compound; space group; theory; D(E) averaged from about 0.4 eV below to about 0.4 eV above EF [states/eV per atom]; maximum phonon frequency at Γ (simulation cell) [cm^-1]
GaIn₄Sc₆Sn; I4/mmm, no. 139; HSE06; 0.680; 254.9